Computed values

| crystal | symmetry | system | method | remark | result |
|---|---|---|---|---|---|
| bare AlN(10-10) surface | - | F atom (bonded to Al of the surface; F-surface Al 1.67 Å; one of 2 alike) of reacted NF3 (split into N (on N) and 3 × F (on Al)), coverage 1.08 per nm² | r2SCAN on r2SCAN+rVV10 geometries | other products may be lower | net Bader charge of the fluorine atom in the ground state -0.86 e; Q_Bader of F (final state, incl. core-hole charge) -0.01 e; gain in QTAIM electron population of the adsorbate due to the core hole (exaggerates the charge transfer) 0.15; CLS_max − CLS_min for F 1s over like atoms (initial state) 0.42 eV |
| titanium nitride (Ti₂N) | P4₂/mnm | gold diffusion via vacancies, on Ti's site, paired with a vacancy of Ti | r2SCAN meta-GGA | - | transition-state gold magnetic moment 0.0 Bohr magnetons; relaxation volume at the saddle point 3.1 Å³; shortest Au-N interatomic distance at the saddle point 2.39 Å; shortest Au-Ti interatomic distance at the saddle point 2.64 Å |
| bare bixbyite In2O3(111) | - | C atom (in C2H6N; bonded to 3 H and N; one of 2 alike) of the adsorbed product of the step SiMe3(NMe2) → SiMe3* + NMe2*, coverage 0.56 per nm² | r2SCAN+rVV10 | the product may have lower forms | distance from C to its nearest bonded H neighbour 1.09 Å; max. C-H bond distance 1.10 Å; C-N bond distance 1.47 Å; height z (z = 0 at the top heavy atom of the adsorbate-free surface) 1.8 Å |
| amorphous phase of InGaZnO₄ (270 K/ps quench) | - | Ga atom (neighbours O at 1.79, 1.89 and 1.90 Å; nearest metal Ga at 2.98 Å; 1.7 Å from the defect) with the most spin in its sphere at an O vacancy (charge +1; the missing O was bonded to 1 In, 1 Ga and 2 Zn; nearest metals Ga at 1.7 Å, In at 2.4 Å, Zn at 2.4 Å, Zn at 2.9 Å and Zn at 3.4 Å) | r2SCAN meta-GGA | a learned potential made the glass; the structure isn't a minimum in HSE06; this form is never the stable one in HSE06 | s-projected atomic spin population (PAW sphere) 0.076 electrons; p-projected spin density integrated over the atomic PAW sphere 0.091 electrons; atomic d spin population ρd within the PAW radius 0.013 electrons |
| a 2-atom Rh cluster on Si(100)-(2×1), with one Cl on each dimer atom | - | lowest form found, including any reaction with the surface | GGA-PBEsol | the same calculation in r2SCAN+rVV10 missed its lab check; an atom lies within the surface; it reacts with the surface, and a lower structure may well be missing | binding energy per atom relative to isolated adatoms (positive = bound) 0.22 eV; formation energy per atom relative to the bulk metal 0.35 eV; per-atom atomization energy of the supported cluster, to free atoms and the bare surface 6.33 eV |
| interstitial hydrogen in amorphous indium gallium oxide (In:Ga = 3:1) | - | Fermi level at the conduction band minimum, against ½H2 | HSE06 (relaxed in HSE06) | a learned potential made the glass; not checked against measurements | σ of the defect formation energy E^f over all sampled sites for q = +1 0.19 eV |
| SiH₂Cl₂_ads → SiH₂Cl_ads + Cl_ads on silicon-terminated NiSi₂(111) | - | - | optB88-vdW//rev-vdW-DF2 | not checked against measurements | reaction energy E_rxn, non-interacting separate adsorbates -0.86 eV |
| gas-phase dissociation BH3(OMe2) → BH3 + Me2O | - | - | B2GP-PLYP-D3(BJ)//ωB97X-D3(BJ) | not checked against measurements | 0 K bond dissociation energy 0.73 eV |
| interstitial H in amorphous In-Ga-Zn oxide (In:Ga:Zn = 2:2:1) | - | charge -1, with H bonded to In at 1.89 Å, In at 1.92 Å, and 2.62 Å from the nearest O | r2SCAN meta-GGA | a learned potential made the glass; this method's wavenumbers just missed their lab check | highest hydrogen mode frequency, harmonic 1556 cm-1; Bader charge of H -0.48 e |
| gaseous CH2I2 | - | name: diiodomethane | B2GP-PLYP-D3(BJ)//ωB97X-D3(BJ) | - | vertical ionisation energy (VIE) 9.12 eV |
| a-Ga-Zn-O (cation ratio Ga:Zn = 5:1) | - | Ga atom (neighbours O at 1.82, 1.83 and 1.84 Å; nearest metal Ga at 2.80 Å; 1.68 Å from the defect) at an O vacancy holding one H (charge 0; as H on metal; the missing O was bonded to 2 Ga and 1 Zn; nearest metals Ga at 1.7 Å, Ga at 1.8 Å, Zn at 2.4 Å, Ga at 2.9 Å and Ga at 3.1 Å) | LAK on r2SCAN geometries | a learned potential made the glass; this form is never the stable one in HSE06 | s-projected atomic spin population (PAW sphere) 0.027 electrons; p-projected spin density integrated over the atomic PAW sphere 0.067 electrons; atomic d spin population ρd within the PAW radius 0.020 electrons |
| beta-Si3N4 | P63/m | Fe on Si's site, charge -1, spin 5/2, about Cs symmetry, nucleus: N with 2 Si at 1.68 Å and 1 Fe at 1.89 Å, 1.89 Å from the atom with the most spin, mean of 2 alike | DD-PBE0 on HSE06 geometries | - | isotropic part of the nitrogen-14 hyperfine tensor 3.78 MHz; b(¹⁴N) in A∥ = a + 2b -0.77 MHz; ¹⁴N nuclear quadrupole coupling constant -1.23 MHz; net unpaired spin inside the atomic Voronoi polyhedron 0.161 electrons |
| C₂H₄* on Mo(321) | - | - | detailed balance with unit sticking on optB88-vdW//rev-vdW-DF2 | the same calculation in rev-vdW-DF2 missed its lab check on binding energies | log₁₀ of the desorption rate coefficient in s⁻¹ at 200 °C -0.3; log₁₀ of the desorption rate coefficient in s⁻¹ at 300 °C 2.8; log₁₀ of the desorption rate coefficient in s⁻¹ at 400 °C 4.9 |
| N adatom on the Al-terminated (110) surface of Al₃Ta | - | - | r2SCAN+rVV10//rev-vdW-DF2 | the same calculation in rev-vdW-DF2 missed its lab check | formation energy referenced to gas-phase NH₃ and H₂ 0.14 eV |
| amorphous Al₂O₃ slab bearing 7.2 OH per square nanometer of surface | - | band of the bend of OH bonded to three Al (the higher in wavenumber of 2 such; one mode per cell), 1.1 nm² cell | r2SCAN+rVV10 | such values missed their lab check in r2SCAN+rVV10; one small patch, and a learned potential made the glass | harmonic vibrational frequency 1409 cm-1; harmonic frequency of the deuterated isotopologue (D replacing H) 1016 cm-1 |
| gaseous CF2BrCF2Br | - | name: 1,2-dibromotetrafluoroethane | r2SCAN-D4//ωB97X-D3(BJ) | not checked against measurements | adiabatic electron affinity Eea 1.61 eV; negative-ion vertical detachment energy 3.04 eV |